Calculated properties

When star-C4 adsorbed on Al-terminated RuAl(100) (star-C4: three bare carbon atoms around a fourth) is calculated with rev-vdW-DF2 (remark: some starts fell apart, so it may be short-lived), the net Bader charge on the adsorbate is -4.33 e, the work function change on adsorption (one adsorbate per 1.07 nm²) is 0.49 eV and the highest harmonic wavenumber of the adsorbate is 1115 cm-1.
We ran r2SCAN+rVV10 on the reaction Si-O + H2O → Si-OH + H-O of one molecule with one Si-O bond in amorphous SiO2 with one OH group to six Si (modelled as Si36O75H6) (at one 1.64 Å bond picked for a low transition state, with the attacked Si bonded to 4 O, and the leaving O to 2 Si at an angle of 120° to the bond, with the molecule beside it, before it reacts) (remark: the glass is a bond-switching model) and found that its distance from the attacked Si to the leaving O is 1.65 Å, its distance from the attacked Si to the molecule's O is 4.66 Å, its distance from the molecule's O to the transferred H is 0.97 Å and its distance from the leaving O to the transferred H is 3.33 Å.
We ran HSE06 ΔSCF on r2SCAN+rVV10 geometries on a surface O atom (bonded to Si, and to Hf of the adsorbate; 0.2 Å below the adsorbate-free surface's top heavy atom) beside the adsorbed product of the step O-H* + HfCl4 → O-HfCl3* + HCl on dehydrated amorphous SiO$_{2}$ surface exposing strained silicon atoms and bearing 1.4 free OH groups per square nanometer (surface coverage 0.69 nm⁻²) (remark: its lab check passed, but had no case like this; one small patch, and a learned potential made the glass; the surface is metastable, as it has a lower form; the product may have lower forms) and found that its core-level O 1s binding energy (from the vacuum level of the adsorbate-free surface, calibrated to one measured line) is 537.63 eV and its core-level O 1s binding-energy shift (relative to the substrate's own line) is -0.53 eV.
When the gas-phase dissociative ionization e⁻ + Ti(OiPr) → Ti + OiPr⁺ (rearranged) + 2 e⁻ is calculated with CCSD(T)//ωB97X-D3(BJ) (remark: not checked against measurements; a ground state's spin is unsure), the thermochemical threshold energy at 0 K is 9.67 eV.
When an O atom (bonded to 1 In, 1 Ga and 1 Zn; to 2 Ga and 1 Zn without the defect; 1.90 Å from the defect) at an O vacancy (charge +2; the missing O was bonded to 1 In, 1 Ga and 2 Zn; nearest metals Zn at 2.1 Å, In at 2.2 Å, Zn at 2.3 Å, Ga at 2.6 Å and Ga at 3.6 Å) in amorphous InGaZnO4 (cooled at 3 K/ps) is calculated with r²SCAN (remark: not checked against measurements; a learned potential made the glass; includes a lasting rearrangement of the glass; without the cell's charged background, about 0.2 eV higher per unit of positive charge; with the core hole its sign may differ), the initial-state O 1s binding-energy shift (relative to its element's mean in the defect-free film) is 0.49 eV and the initial-state O 1s binding-energy shift (relative to the same atom without the defect) is 0.35 eV.
We ran RPBE on tantalum incorporated on the titanium sublattice (TaTi) in rock-salt titanium monocarbide in Fm$\bar{3}$m (remark: not checked against measurements) and found that its isotropic principal value of the elastic dipole (positive if it expands the crystal) is 3.3 eV.
We ran RPA+rSE@PBEsol//r2SCAN+rVV10 on acetic acid adsorbed on hydroxylated monoclinic HfO2(-111), with 2.3 terminal OH, 2.3 bridging OH and 2.3 H2O per nm² (not dissociated, surface concentration 0.76E14 cm-2) (remark: not checked against measurements; at best metastable, as a reacted form is lower in r2SCAN+rVV10) and found that its adsorption energy (negative if bound) is -1.39 eV.
When [SbOCl(OH)$_{4}$]²⁻ in aqueous solution (octahedral, spin multiplicity 1) is calculated with B3LYP-D4/C-PCM with 12 explicit outer waters, the mean bond length from Sb to Cl is 2.561 Å, the mean bond length from Sb to oxo is 1.933 Å, the mean bond length from Sb to hydroxide is 2.030 Å, the number of hydrogen bonds donated to the outer waters is 4 and the number of hydrogen bonds accepted from the outer waters is 9.
When Sn segregated at the Σ9 (221)[1$\bar{1}$0] symmetric tilt grain boundary in bcc Mo (Mo substitutional site, 0.8 Å off the boundary plane, 1 solute/0.89 nm²) is calculated with r²SCAN (remark: this method missed its lab check), the segregation energy from a substitutional site in bulk Mo (negative if bound) is -0.70 eV.
We ran LAK on r2SCAN geometries on an O atom (bonded to 4 In; 3.47 Å from the defect) at an O vacancy (charge 0; the missing O was bonded to 4 In; nearest metals In at 1.6 Å, In at 1.8 Å, In at 2.4 Å, In at 2.5 Å and In at 3.7 Å) in amorphous In2O3 (remark: such values missed their lab check; a learned potential made the glass; the sign means little, as η is near 1) and found that its quadrupole coupling C_Q of ¹⁷O is -2.56 MHz.
We ran DD-PBE0 on r2SCAN+rVV10 cells on non-crystalline Si$_{3}$N$_{4}$ (remark: a learned potential made the glass) and found that its calculated gap with tail states is 4.98 eV.
When regular Zn-O bond near the a-Al$_{2}$O$_{3}$/a-InGaZn$_{4}$O$_{7}$ interface (0.1 Å into the amorphous InGaZn4O7 from interface 2, total charge 0, reaction: Zn-O + H2 → Zn-H + H-O) is calculated with HISS (remark: one path at one site in one model; not checked against measurements), the forward barrier is 1.00 eV, the reverse barrier is 1.22 eV and the reaction energy (final less initial state) is -0.22 eV.
We ran r²SCAN on Zr at the coincidence interface of Cu(111) with bcc Ta(110) (one solute atom per 0.78 nm², matched at 14:10 surface cells, rotated by 10.2°, Ta strained by 3.1% and -2.7%) (remark: this method missed its lab check; an idealized interface, with no sites tried inside the Ta; the conductor would break within itself first) and found that its Rice-Wang change in the work of separation per solute atom (negative if embrittling) (solute on the Cu fracture surface) is 0.08 eV and its change in the work of separation per area (solute on the Cu fracture surface) is 0.02 J/m².
When the reaction Rh(cod)(Cp)* + H* → Rh(cod)* + CpH* on Rh(211) (cod: 1,5-cyclooctadiene) is calculated with harmonic transition-state theory on optB88-vdW//rev-vdW-DF2 (remark: the same calculation in rev-vdW-DF2 missed its lab check on barriers; the saddle is only one stage's, and another may be higher; a lower path, on which other bonds change too, may exist; DFT didn't follow the whole path), the log10 of the forward rate constant in s⁻¹ (200 °C, per site at unit coverages) is 3.4, the log10 of the forward rate constant in s⁻¹ (300 °C, per site at unit coverages) is 5.1, the log10 of the forward rate constant in s⁻¹ (400 °C, per site at unit coverages) is 6.3 and the log10 of the backward rate constant in s⁻¹ (300 °C, per site at unit coverages) is -6.8.
When tantalum-doped 2H-MoS$_{2}$ (P63/mmc) at a doping concentration of 2.3×10²¹ cm⁻³ (12.5% of Mo sites) (layered crystal in bulk form, neutral dopant superlattice, r2SCAN+rVV10 cell parameters of the undoped host, SOC excluded) is calculated with r2SCAN on r2SCAN+rVV10 geometries (remark: not checked against measurements), the Fermi level below the valence band edge (undoped host with as many holes in jellium) is 0.700 eV.
When the band of the up-and-down vibration of H bonded to three Ru (one mode per cell) at the reacting site before the step Br* + H* → HBr (earlier: HBr dissociates at a bond to H) on pristine Ru(0001) (slab model with a cell area of 1.0 nm²) is calculated with GGA-PBEsol (remark: such values missed their lab check in r2SCAN+rVV10), the harmonic wavenumber is 1144 cm-1.
When yttrium substituted on the hafnium site at the 180° domain wall on (010) in ferroelectric Pca2_1 HfO$_{2}$ (Pbca-type wall (tetragonal X$_{2}$⁻ mode changes sign, polar layers in register), net charge -1, defect at fractional position (0, 0, 0) of the nonpolar parent, wall area 53 Å² per defect, wall migration by the shift-across path (O crosses the cation plane)) is calculated with LDA on r2SCAN+rVV10 geometries (remark: not checked against measurements), the barrier for the same area of wall without the defect is 0.840 eV.
We ran ωB97M-V//ωB97X-D3(BJ) on the gas-phase dissociation InCl(NH3)⁺ → InCl + NH3⁺ (remark: not checked against measurements) and found that its dissociation energy at 0 K is 2.42 eV.
When an isolated [0001] wire in vacuum, 1.56 nm in diameter, of molybdenum phosphide in P$\bar{6}$m2 (42 atoms per unit cell, composition Mo$_{21}$P$_{21}$) is calculated with PBEsol on rescaled r2SCAN geometries (remark: functionals differ widely on its moments; its moments gain little, and may vanish with more k-points), the density of states at the Fermi level is 0.769 states/(eV atom).
We ran r2SCAN-D4//ωB97X-D3(BJ) on the gas-phase ion-pair formation e⁻ + Zr(NH2)(NMe2) → Zr(NMe2)⁺ (rearranged) + NH2⁻ + e⁻ (remark: not checked against measurements; a ground state's spin is unsure) and found that its thermochemical threshold energy at 0 K is 9.26 eV.
We ran PBE0-D3(BJ)//ωB97X-D3(BJ) on the gas-phase dissociative ionization e⁻ + SiCl3Br → SiCl3 + Br⁺ + 2 e⁻ (remark: not checked against measurements) and found that its thermochemical threshold energy at 0 K is 15.58 eV.
When the reaction Al(N(CH3)2)2Br* → Al(N(CH3)2)Br* + N(CH3)2* on Al-terminated Al3Ta(110) is calculated with RPBE//rev-vdW-DF2 (remark: this method puts whole depositions too far uphill), the reaction energy (each species adsorbed separately) is 0.14 eV.
When an isolated 1.94 nm thick (100) slab of rhodium aluminide in Pm$\bar{3}$m (13 atomic planes, top and bottom surfaces terminated by aluminum) is calculated with RPBE on rescaled r2SCAN geometries, the largest atomic magnetic moment is 0.21 μB, the lowest atomic magnetic moment (negative if opposed to the largest) is 0.00 μB and the net sum of the atomic magnetic moments (per 13-atom cell) is 0.70 μB.
We ran r2SCAN+rVV10 on tetragonal (P42/nmc) ZrO$_{2}$ co-doped with 6.25 at.% Sc and 6.25 at.% Ta (cation basis) (stress-free, Zr$_{28}$Sc$_{2}$Ta$_{2}$O$_{64}$ SQS supercell, one configuration) and found that its mean Bader charge of Sc is 2.14 e, its mean Bader charge of Zr is 2.70 e, its mean Bader charge of Ta is 3.02 e and its mean Bader charge of O is -1.34 e.